Calculated properties

1. tetragonal Co2VTiSb2 (P-4m2, tetragonal): BLYP density of states within about 0.2 eV of the Fermi level 0.685 states/eV per atom, spin polarisation near the Fermi level 93.43 %, largest spin moment on one atom 1.273 μB
2. tetragonal Sn4AgPd (P4/mmm, tetragonal): DFT (PBEsol) density of states within about 0.2 eV of the Fermi level 0.421 states/eV per atom, Drude plasma energy (mean over directions) 6.591 eV, Drude plasma energy (in the basal plane) 6.310 eV, Drude plasma energy (along c) 7.122 eV, resistivity times mean free path, ρλ (mean over directions) 11.30 10⁻¹⁶ Ω m², resistivity times mean free path, ρλ (in the basal plane) 12.00 10⁻¹⁶ Ω m²